{"formula": "Ag2HgSiS4", "sg": "I-42m", "xc": "r2SCAN", "electron effective mass [m_e]": 0.19}